Simulation summary

[r²SCAN+D3(BJ)] Al5In3Se8 (Cm): atomic volume = 27 Å3/atom
[PBEsol] InGaAl3As3Sb2 (C222): atomic volume = 26 Å3/atom
[PBEsol] MgNi2In4 (R-3m): atomic volume = 20 Å3/atom
[rVV10] HfPt4S2Se8 (Cm): atomic volume = 23 Å3/atom
[r2SCAN] Mg2La3In4 (C2/m): atomic volume = 29 Å3/atom
[PET-OMat-S (machine-learned potential)] Hf3TaMn4 (P4/mmm): atomic volume = 15 Å3/atom
[PET-OMat-S (machine-learned potential)] TcP3 (Pnma): atomic volume = 15 Å3/atom
[PBEsol] Ru2CoAl3 (P-3m1): atomic volume = 13 Å3/atom
[r²SCAN+rVV10] PbSnSSe (R3m): atomic volume = 27 Å3/atom
[r2SCAN] Y2NiGe6 (Amm2): atomic volume = 19 Å3/atom
[PBEsol] Mn2Ni3Cu3 (R32): atomic volume = 12 Å3/atom
[r2SCAN] Cu2In3GaTe8 (F222): atomic volume = 32 Å3/atom
[r²SCAN+rVV10] Ti3FeIr2 (P4/mmm): atomic volume = 14 Å3/atom
[HSE06] Ag2AlInSe4 (C2): atomic volume = 26 Å3/atom
[HSE06] FeAsTe (P21/c): atomic volume = 18 Å3/atom
[PET-OMAD-S (machine-learned potential)] In2GaTe3 (I4/mmm): atomic volume = 28 Å3/atom